First-principles data

Crystal, Space group, Case, Method, Remark, Result
orthorhombic BaSrB2F10, Imm2, -, G0W0+BSE, -, binding energy of the lowest direct exciton 1.707 eV; energy of the lowest bright exciton 9.621 eV; refractive index at 589 nm with excitons 1.431
hexagonal Mg-La-Ru compound MgLaRu(10-10) slab, P-62m, film 18.8 angstroms in thickness, r2SCAN, -, work function 2.7 eV
tetragonal zirconium nickel silicide (ZrNiSi), P4/nmm, -, r2SCAN, -, density of states within about 0.2 eV of the Fermi level 0.550 states/eV per atom
tetragonal Ni6GeTe2(100) slab, I4mm, film 3.7 angstroms in thickness, SevenNet-l3i5 (machine-learned potential), -, surface energy 1.0 J/m²
tetragonal Ti-Ag compound TiAg4, I4/m, -, PBEsol, without LO-TO splitting, top optical phonon 216 cm⁻¹
rhombohedral Sr-Pd-Al compound Sr2PdAl(11-20) slab, R3m, film 13.1 angstroms in thickness, r2SCAN, -, mean distance to the nearest neighbour 2.840 Å; distance between the film's outermost nuclei 10.87 Å; shortest distance between two atoms 2.412 Å
monoclinic Pd-Au-In compound PdAu3In2(100) slab, C2/m, film 5.9 angstroms in thickness, PBEsol, -, density of states within about 0.2 eV of the Fermi level 0.299 states/eV per atom
orthorhombic Si4Ge3Sn, Cmm2, "neutral point defect V_Ge (next to 1 Ge, 2 Si and 1 Sn), 32-atom cell, chemical potentials of the pure elements", rev-vdW-DF2, doubtful: it includes the strain energy of another functional's geometry, defect formation energy 1.8 eV
NbGa, I41/amd, "(001) surface, 4.9 Å film", HSE06, doubtful: it includes the strain energy of another functional's geometry, surface energy 1.7 J/m²
NiAs-type PtSn, P6_3/mmc, -, AM05, -, density of states within about 0.4 eV of the Fermi level 0.375 states/eV per atom
trigonal Pd-In compound Pd2In3, P-3m1, "point defect Pt_Pd, 1/12 substitution", HSE06, -, substitution energy 0.0 eV
MgHgZnTe3, Imm2, -, PBEsol, -, volume 32 Å³ per atom